Computed values

Crystal  Method  Remark  Step-foot site energy referenced to the terrace [eV]
Pd adatom at a close-packed Cu(100) step  GGA-PBEsol  -  -0.504
Ti adatom at a close-packed Ir(100) step  GGA-PBEsol  -  -0.362
single In adatom at a square-microfacet (A-type) step on the Hf(0001) surface  r2SCAN+rVV10  the slab's magnetism may be an artefact  -0.611
Zn adatom at a close-packed Al(100) step  r2SCAN+rVV10  -  -0.156